Calculated properties

| Crystal | Space group | System | Method | Remark | Result |
|---|---|---|---|---|---|
| Re3S4Cl | P-1 | - | PBE+D3(BJ) | - | hole mass (harmonic mean over directions) 0.723 m_e |
| trigonal Sc₂Ge₂S₅ | P-3m1, #164 | - | rev-vdW-DF2 | - | hole mass (harmonic mean over directions) 0.555 m_e |
| Li3Cl2I | I4/mmm | - | DFT (PBEsol) | - | hole mass (harmonic mean over directions) 0.614 m_e |
| triclinic GaIn₂Se₃ | P1, #1 | - | DFT-LDA | - | hole mass (harmonic mean over directions) 0.121 m_e |
| trigonal Sn₃ZrSe₈ | P-3m1, #164 | isolated sheet, 1 monolayer | PBE+D3(BJ) | doubtful: the gap is so narrow that the bands may be inverted | hole mass (harmonic mean over directions) 0.330 m_e |
| orthorhombic WTeMoO₉ | Amm2, #38 | - | DFT (PBE) | doubtful | hole mass (harmonic mean over directions) 1.541 m_e |
| BaPbHf2O6 | P4/mmm | - | DFT (PBE) | doubtful | hole mass (harmonic mean over directions) 1.681 m_e |
| monoclinic Lu₂Y₂S₃O₃ | C2, #5 | - | DFT (PBE) | doubtful | hole mass (harmonic mean over directions) 1.115 m_e |
| trigonal ordered Cd₀.₂₅Hg₀.₂₅Zn₀.₅S | P3m1, #156 | - | r2SCAN meta-GGA | - | hole mass (harmonic mean over directions) 0.438 m_e |
| triclinic PbSnGe₂Si₂₀ | P1, #1 | - | r2SCAN meta-GGA | - | hole mass (harmonic mean over directions) 0.203 m_e |
| Cd2Zn2Te3Se | Fmm2 | - | DFT (PBE) | - | hole mass (harmonic mean over directions) 0.149 m_e; highest zone-centre vibration of the computed cell 175.8 cm⁻¹; energy of mixing from CdZnTe2 and CdZnSe2 in the P-4m2 structure 8.319 meV/atom |
| monoclinic ordered Sn₀.₁₂₅Ge₀.₈₇₅S₀.₁₂₅Se₀.₆₂₅Te₀.₂₅ | Pm, #6 | - | optB88-vdW | - | hole mass (harmonic mean over directions) 0.468 m_e; energy of mixing from Ge8SSe5Te2 and Sn8SSe5Te2 in the Pm structure 1.997 meV/atom |
| HfNCl | Pmmn | sheet, 2 layers | PBE+D3(BJ) | - | hole mass (harmonic mean over directions) 0.366 m_e |
| ScNbO4 | I-4m2 | - | MS2 | doubtful | hole mass (harmonic mean over directions) 2.058 m_e |
| tetragonal LaSi₂TaO₈ | I-4m2, #119 | - | revPBE | doubtful | hole mass (harmonic mean over directions) 1.337 m_e |
| trigonal PbSn₂Cs₃I₉ | P-3m1, #164 | - | r2SCAN meta-GGA | - | hole mass (harmonic mean over directions) 0.077 m_e |